HfAu4Ag [C2/m] by optB88-vdW (remark: doubtful: the cell's symmetry or starting geometry may have kept it from a lower structure) → density of states within about 0.2 eV of the Fermi level 0.509 states/eV per atom
Sn<sub>5</sub>GeSi<sub>3</sub>C [No. 8], biaxially strained by -4.5% in the (001) plane, cell otherwise fixed by HSE12 → density of states within about 0.2 eV of the Fermi level 0.022 states/eV per atom, energy relative to the unstrained cell 59.04 meV/atom, mean in-plane stress, positive in tension -9.394 GPa
SrPtGe<sub>3</sub> [No. 107], pressurized to 5 GPa by r2SCAN+rVV10 → density of states within about 0.2 eV of the Fermi level 0.301 states/eV per atom
orthorhombic VIr, uniaxial [100] strain of -1.5%, laterally clamped by GGA-PBEsol (remark: doubtful: the average over energy may be far from the value at the Fermi level itself, and can even change the other way) → density of states within about 0.2 eV of the Fermi level 0.645 states/eV per atom